[r2SCAN ΔSCF on r2SCAN+rVV10 geometries] (0001) face of hexagonal-phase La2O3 after hydroxylation, with OH at an areal density of 10.0 nm⁻², Cl atom (bonded to La of the surface; accepting 4 H bonds from O; one of 2 alike) of reacted SiH2Cl2 (split into SiH2 (on O) and 2 × Cl (on La)), surface concentration Γ = 0.83 nm⁻² (remark: not checked against measurements; one of several forms of this termination; the surface is metastable, as it has a lower form; other products may be lower): initial-state term of ΔEB(Cl 2p3/2) relative to Cl attached to Si in SiH2Cl2 gas = -3.08 eV
[r2SCAN ΔSCF on r2SCAN+rVV10 geometries] hydroxylated wurtzite ZnO(0001), with 5.6 bridging OH per nm², Cl atom (bonded to Cl) of intact adsorbed Cl2, coverage 0.92 per nm² (remark: not checked against measurements; the slab has an unscreened polarization field; partly dissociated, with a bond stretched by over 18%; at best metastable, as a reacted form is lower; a bond of the surface opens): initial-state term of ΔEB(Cl 2p3/2) relative to Cl bonded to Cl in gaseous Cl2 = -3.18 eV